Q: What does r2SCAN+rVV10 give for wurtzite GaN with La on 16.7% of the cation sites ((0001) film at -3% biaxial strain, one quasi-random Ga40La8N48 cell) (remark: not checked against measurements)?
A: The electromechanical coupling kt² is 0.6 %.

Q: What does DFT (r2SCAN) give for C on Si's site next to a vacancy of Si in alpha-quartz SiO2 [P3221] (charge 0, C1 symmetry, local vibrational mode: the 4th highest of 5, in a phonon gap) (remark: its lab check passed, but had no case like this; may depend on the cell's size and k-points; may lie within the host's longitudinal optical band)?
A: The isotope shift of the harmonic wavenumber (¹³C in place of ¹²C at the defect's C) is -3.6 cm-1 and the isotope shift of the harmonic wavenumber (¹⁸O in place of ¹⁶O at the defect's O) is -8.5 cm-1.

Task: estimate the DFT-PBEsol result for GaN (wurtzite), Dy content 25% of cation sites (stress-free, one quasi-random Ga36Dy12N48 cell, single domain) (remark: not checked against measurements).
Answer: piezoelectric constant e33 1.53 C/m², piezoelectric constant e31 -0.59 C/m², piezoelectric constant e15 -0.32 C/m² and piezoelectric constant e31,f of a clamped film -1.31 C/m²

Task: estimate the PBE0-D3(BJ)/SMD//B3LYP-D4 result for the aqueous cleavage of the Si-O bond of Si(CH=CH2)(OH)2-OSiH3 (a cluster model of a low-k film or a silane's monolayer) by water (helped by H3PO4) (3 further explicit waters, etchant at 1 mol/L, associative path) (remark: this method missed its lab check; in ωB97M-V/SMD it lies below a neighboring minimum, so is no barrier from that side).
Answer: Gibbs energy of the second transition state relative to the separated reactants (H transfer, 25 °C) 76.2 kJ/mol

Q: What does r2SCAN-D4//ωB97X-D3(BJ) give for the Zn(SiCl$_3$) + Cl⁺ + 2e⁻ channel in the electron ionization of gas-phase Zn(SiCl$_3$)Cl (remark: not checked against measurements)?
A: The thermochemical threshold energy at 0 K is 17.49 eV.

Task: estimate the HISS result for hydrogen interstitial defect in a-In-Ga-O, In/Ga = 1/1 (Fermi level at the conduction band minimum, against ½H2) (remark: a learned potential made the glass; not checked against measurements).
Answer: standard deviation over sites of the formation energy (charge +1) 0.27 eV and standard deviation over sites of the formation energy (charge -1, counting only the hydride at -1) 0.26 eV

Q: What does optB88-vdW//rev-vdW-DF2 give for the H-transfer step from adsorbed CH$_2$CHCH$_2$O to the Ru(0001) surface, CH$_2$CHCH$_2$O* → CH$_2$CHCHO* + H* (remark: not checked against measurements)?
A: The reaction energy (each species adsorbed separately) is -0.35 eV.

Task: estimate the transition-state theory on r2SCAN+rVV10 result for the reaction Ru(EtCp)2 → C14H17Ru* + H* (by C-H scission, and then H2O leaves to the gas; Ru(EtCp)2 = bis(ethylcyclopentadienyl)ruthenium) at a full inhibitor layer of acetylacetone (enol) (bound by Hacac + OH* → C5H7O2* + H2O; 2.8 per nm²) on wurtzite CoO(0001) with 5.7 bridging OH per nm² (a model of native cobalt oxide) (1.40 nm² cell, gas at 10 Pa) (remark: not checked against measurements; from a constrained structure, not a true saddle; other bonds change too; the highest top is that of the by-product's leaving; the true top may be higher; with estimated vibrations).
Answer: log10 of the net rate per site in s⁻¹, ignoring competing reactions (150 °C) -31.3, log10 of the net rate per site in s⁻¹, ignoring competing reactions (250 °C) -25.6 and log10 of the net rate per site in s⁻¹, ignoring competing reactions (350 °C) -21.6

Task: estimate the ωB97M-V/SMD//B3LYP-D4 result for the breaking of the Si-O bond in a cluster model of SiO$_2$, Si(OH)$_3$-OSiH$_3$, on reaction with HF$_2$⁻ in the aqueous phase (no further explicit waters, etchant at 1 mol/L, associative path) (remark: this method missed its lab check; with so few waters the separated reactants lie too high, so the etchant seems too reactive).
Answer: Gibbs energy of the reactant complex relative to the separated reactants (25 °C) -7.7 kJ/mol, Gibbs energy of the first transition state relative to the separated reactants (Si-F forms, 25 °C) 23.3 kJ/mol, Gibbs energy of the intermediate relative to the separated reactants (adduct, 25 °C) 10.9 kJ/mol, Gibbs energy of the second transition state relative to the separated reactants (Si-O breaks and H transfer, 25 °C) 28.0 kJ/mol and Gibbs energy of the product complex relative to the separated reactants (25 °C) -16.7 kJ/mol

Task: estimate the DFT (r2SCAN) result for an O atom (bonded to 2 In, 1 Ga and 1 Zn; 2.49 Å from the defect) at an O vacancy holding two H (charge +2; as one H on metal and a hydroxyl; the missing O was bonded to 2 In, 1 Ga and 1 Zn; nearest metals Ga at 2.0 Å, In at 2.2 Å, Zn at 2.5 Å, In at 2.5 Å and Zn at 3.2 Å) in amorphous InGaZnO4 (remark: such values missed their lab check; a learned potential made the glass).
Answer: quadrupole coupling C_Q of ¹⁷O -0.92 MHz and field-gradient asymmetry η 0.75

Task: estimate the r2SCAN+rVV10//rev-vdW-DF2 result for Ta(HF)(NH)F$_4$/ε-TaN(10$\bar{1}$1) (N-terminated surface) (remark: the same calculation in rev-vdW-DF2 missed its lab check; a bond is so stretched that an adsorbate may be little more than its pieces; some starts fell apart, so it may be short-lived).
Answer: formation energy (against Ta(s), HF(g), NH3(g) and H2(g)) -9.73 eV

Q: What does r2SCAN ΔSCF on HSE06 geometries give for a Si atom (bonded to 4 C at 1.87 to 1.93 Å; 1.0 Å into the 4H-SiC from the interface) in a stack of SiO2 on 4H-SiC(1-100) (remark: atoms' shifts narrowly missed their lab check; one small model of the interface; the frozen core made Si's shifts 12% too large in test molecules)?
A: The core-level Si 2p binding-energy shift (relative to the mean line inside the 4H-SiC) is 0.04 eV.